Compound & Symmetry & System & Method & Remark & Equilibrium activation energy for diffusion by the W vacancy mechanism, relative to its most stable site (W-rich limit) [eV] & Equilibrium activation energy Q for diffusion via W vacancies in the C-rich limit, measured from its lowest-energy site [eV] \\
\hline
W2C & P-31m & Cd impurity, rich limits from the elemental reference phases or the onset of spontaneous vacancy formation, neglecting secondary compound phases & RPBE on r2SCAN geometries & the same calculation in r2SCAN missed its lab check & 4.22 & 4.17 \\